Computed values

Be1 Cd2 Hg1 Te4 (space group I-42m) | TPSSh | energy of mixing from BeCd3Te4 and BeHg3Te4 in the I-42m structure 0.646 meV/atom